Computed values

tetragonal ordered Hg0.5Zn0.5S0.5Te0.5 (P-4m2) by r²SCAN => formation energy per atom -0.4 eV per atom
tetragonal ordered K0.5Na0.5TaO3 (P4/mmm) by LAK (remark: doubtful: it includes the strain energy of another functional's geometry) => formation energy per atom -3.0 eV per atom
cubic HfPtSi (F-43m) by LDA => formation energy per atom -1.0 eV per atom
monoclinic Ta2WCN2 (Pm) by PET-OMat-S (machine-learned potential) => formation energy per atom -0.6 eV per atom
monoclinic Y3In2Al3N8 (Cm) by PBE (remark: doubtful: it includes the strain energy of another functional's geometry) => formation energy per atom -0.8 eV per atom
trigonal ordered CuGa0.5Al0.5O2 (P-3m1) by PW91 => formation energy per atom -1.7 eV per atom
tetragonal Ta3W2Ru5 (P4/mmm) by revTPSS (remark: doubtful: it includes the strain energy of another functional's geometry) => formation energy per atom -0.1 eV per atom
hexagonal AgY3S3TeSe (P-6) by PET-OMAD-S (machine-learned potential) => formation energy per atom -1.2 eV per atom
orthorhombic Cd2SnSe2Te (Imm2) by PET-OMat-S (machine-learned potential) => formation energy per atom -0.4 eV per atom
CaC2-II (C2/c) by PBEsol => formation energy per atom 0.1 eV per atom [observed: CaC2 (I4/mmm): formation enthalpy -62.7 kJ/mol (298 K)]
AuCu3Sn4 (P-6m2) by PBEsol => formation energy per atom -0.1 eV per atom
orthorhombic Pb3CdSn2Te6 (Amm2) by revTPSS (remark: doubtful: it includes the strain energy of another functional's geometry) => formation energy per atom -0.3 eV per atom